Simulation summary

| Compound | Case | Theory | Remark | Shortest interatomic distance from Ta [Å] |
|---|---|---|---|---|
| interstitial Ta in amorphous Al2O3 | charge 0, mean over cells' lowest sites | r²SCAN | this method missed its lab check; a learned potential made the glass | 1.95 |